MoNb(0 1 0) [Cmmm] (thickness t = 4.5 Å) was studied in LDA, where its work function equals 4.78 eV.